Simulation summary

* rhombohedral Fe3VTa2 (space group R-3m, No. 166): r²SCAN+rVV10 (remark: doubtful: it includes the strain energy of another functional's geometry) formation energy -0.12 eV/atom
* BeCdGe2Bi4 (space group I-4): DFT-PBEsol formation energy 0.25 eV/atom
* tetragonal ZrYSb (space group P4/nmm, No. 129): SevenNet-0 (machine-learned potential) formation energy -0.81 eV/atom
* rhombohedral SnCd2MgO4 (space group R3m, No. 160): DFT-PBEsol formation energy -1.33 eV/atom
* tetragonal TiCdCu2S4 (space group I-42m, No. 121): rSCAN (remark: doubtful: it includes the strain energy of another functional's geometry) formation energy -0.88 eV/atom
* tetragonal GaNaS2 (space group I4/mcm, No. 140): DFT (r2SCAN) formation energy -1.08 eV/atom
* cubic RhHfLiSi (space group F-43m, No. 216): vdW-DF3-opt1 formation energy -0.79 eV/atom
* Ru2W3CN4 (space group P3m1): DFT-PBEsol formation energy 0.00 eV/atom